gas-phase reaction GaH2(SiH3) → GaH(SiH3) + H | PBE0-D3(BJ) | Ga-H bond distance to the departing ligand in the reactant complex 1.558 Å | Σ(Wiberg-Mayer bond orders) to the leaving ligand 0.95 | relaxed bond force constant k_relaxed for the bond that dissociates 222 N/m | net charge on the dissociating ligand in the undissociated reactant from Bader analysis -0.39 e | unrelaxed electronic dissociation energy 329 kJ/mol
gas-phase reaction GaH2Cl → GaHCl + H | PBE0-D3(BJ) | Ga-H bond distance to the departing ligand in the reactant complex 1.540 Å | Σ(Wiberg-Mayer bond orders) to the leaving ligand 0.92 | relaxed bond force constant k_relaxed for the bond that dissociates 241 N/m | net charge on the dissociating ligand in the undissociated reactant from Bader analysis -0.35 e | unrelaxed electronic dissociation energy 331 kJ/mol